Simulation summary

Tl3Er2TmS6 (C2/m) / r²SCAN+rVV10 / average Bader charge of Tl: 0.62 e / average Bader charge of Er: 1.96 e / average Bader charge of Tm: 1.97 e / average Bader charge of S: -1.29 e